Computed values

compound & space group & theory & result \\
\hline
NiMn & P2/m & HSE06 hybrid DFT & net magnetization 2.24 μB per atom \\
RhIr$_{2}$Te$_{6}$ & C2/m & r2SCAN meta-GGA & unit cell dimension a 20.04 Å; b-axis length 4.027 Å; c-axis lattice parameter 5.410 Å; calculated density 9.534 g/cm3; nearest-neighbor distance averaged over all atoms 2.641 Å; angle between the a and c axes of the conventional cell 90.29 deg \\